Simulation summary

Calculations on a surface Al atom (bonded to 6 Ni and 2 Al, and to O of the adsorbate; 0.2 Å above the adsorbate-free surface's top heavy atom) beside intact adsorbed MeOH on bare NiAl(110) (coverage 1.08 per nm²) with r2SCAN+rVV10 yield a length of the shortest aluminum–nickel bond of 2.49 Å, a longest Al-Ni bond distance of 2.66 Å, a minimum bond distance r<sub>min</sub>(Al–Al) of 2.87 Å, a maximum Al–Al bond length of 2.88 Å and a substrate–adsorbate bond distance d(Al–O) of 2.00 Å.
Calculations on the reaction O-SiMe3* + Al2Me6 → O-Al2Me5* + SiMe4 (inhibitor's displacement; following O-H* + SiMe3(NMe2) → O-SiMe3* + HNMe2; the grafted Si is bonded to one O of the surface) on hydroxyl-covered α-Al<sub>2</sub>O<sub>3</sub>(0001) surface bearing 15.3 bridging OH groups nm⁻² (1.37 nm² surface cell) with r2SCAN+rVV10 (remark: crowded by its periodic images; other bonds change too) yield a ZPE shift of the forward reaction barrier, from the adsorbed state of -0.03 eV and a change in the transition-state energy on including ZPE, versus separated reactants of -0.03 eV.
With HSE06, we obtain for the Ta<sub>i</sub> defect in monoclinic HfO<sub>2</sub> (space group P2<sub>1</sub>/c, No. 14) (μ<sub>tot</sub>(q = +5) = 0 μB, μ<sub>tot</sub>(q = +4) = 1 μB) (remark: the same atoms are lower as another defect; an unsure charge correction; such values missed their lab check) a reorganization energy in charge state +5, from the optimized geometry of charge state +4 of 0.93 eV, a S<sub>HR</sub> in charge state +5, from the geometry of charge state +4 of 22, an effective phonon energy at charge +5, +5/+4 configuration coordinate of 35 meV, a reorganization energy in charge state +4, from the optimized geometry of charge state +5 of 0.95 eV, a S<sub>HR</sub> in charge state +4, from the geometry of charge state +5 of 22 and an effective phonon energy at charge +4, +5/+4 configuration coordinate of 35 meV.
Calculations on an N atom (bonded to 2 C and Zr; one of 2 alike) of intact adsorbed Zr(NMe2)4 on Mo(110) with one threefold-site O atom per two top-layer Mo atoms (2×1 periodicity) (adsorbate coverage of 0.89 per nm²) with r2SCAN ΔSCF on r2SCAN+rVV10 geometries (remark: its lab check passed, but had no case like this; partly dissociated, with a bond stretched by over 18%; the hole is probably overscreened in this small cell) yield an E<sub>B</sub>(N 1s) (E<sub>F</sub> = 0, calibrated to one experimental line) of 397.99 eV.
Calculations on N on O's site in monoclinic ZrO2 (space group P21/c) (charge +2, spin 1/2, on the O site with 3 Zr at a mean 2.09 Å, about C1 symmetry, nucleus: Zr with 6 O at 2.06 to 2.27 Å and 1 N at 2.26 Å, 2.26 Å from the atom with the most spin) with PBEsol on HSE06 geometries (remark: the isotropic part is numerically unsure by about 3 MHz; the isotropic part lacks core polarization) yield an isotropic component of the ⁹¹Zr hyperfine tensor of 7.14 MHz.
Calculations on C on Si's site next to P on Si's site in α-quartz SiO2 (space group P3221) (charge +1, atom: O with 1 P at 1.47 Å, 1.5 Å from the defect) with r²SCAN yield an O Bader charge q (ground state) of -1.47 e and an O Bader charge variation ΔQ with respect to the perfect lattice of 0.15 e.
With HSE06//r2SCAN+rVV10, we obtain for a rearranged form of amorphous InGaZnO4 with OH, after replacing 0.9 OH per nm² by Cl (1.16 nm² cell) (remark: one patch of a glass that a learned potential made) a change in the vacuum level from the unmodified surface, with potentials aligned deep in the slab of 0.52 eV.
With HSE06 (relaxed in HSE06), we obtain for V_O in a-In-Ga-Zn-O (In:Ga:Zn = 2:1:1) (171-atom supercell, sample 4, E<sub>F</sub> at the CBM, referenced to ½O<sub>2</sub>) (remark: a learned potential made the glass; not checked against measurements; the highest saddle's energy is only estimated; corrected for the glass's own relaxation) a ΔE<sub>f</sub>(min) + ΔE<sub>m</sub>(long-range) for charge state +2 of 2.88 eV.
Calculations on the reaction Ru(acac)2(CO)2(g) + 18 O3(g) → Ru(s) + 12 CO2(g) + 7 H2(g) + 18 O2(g) (acac: acetylacetonate) with ωB97M(2) with measured sublimation enthalpies (remark: the same calculation in ωB97M-V missed its lab check) yield a ΔH_298K for the reaction of -69.91 eV.
With r2SCAN+rVV10//rev-vdW-DF2, we obtain for the fragmentation Ta(NH)Br(a) → TaBr(a) + NH(a) on (10-11)-oriented ε-TaN with nitrogen termination (remark: this method puts whole depositions too far uphill) a reaction energy with each species adsorbed separately of 0.37 eV.
With r²SCAN, we obtain for the C<sub>i</sub> defect in 4H-CSi (μ<sub>tot</sub>(q = -1) = 1 μB, μ<sub>tot</sub>(q = -2) = 0 μB) (remark: such barriers missed their lab check, and real ones can be far lower) a ΔE<sub>b</sub> for electron capture, q = -1 (classical, from potential energy curves along the configuration coordinate) of 0.01 eV, an activation barrier for capture of an electron at charge -1, Marcus model of 0.01 eV and a non-radiative hole-capture barrier by Marcus theory, starting from charge state -2 of 2.29 eV.
With r²SCAN, we obtain for a Ga atom (neighbours O at 1.81, 1.84, 1.88 and 1.90 Å; nearest metal Zn at 3.03 Å; 4.19 Å from the defect) at an O vacancy (charge +1; the missing O was bonded to 2 Ga and 1 Zn; nearest metals Ga at 1.6 Å, Ga at 1.8 Å, Zn at 2.5 Å, Ga at 3.0 Å and Zn at 3.3 Å) in amorphous GaZnO_x (Ga/Zn = 1/1) (remark: a learned potential made the glass; this form is never the stable one in HSE06) a site-projected s spin magnetisation (PAW sphere) of 0.004 electrons, a p-orbital spin population in the atom's PAW sphere of 0.006 electrons and a d-orbital spin population in the atom's PAW sphere of 0.002 electrons.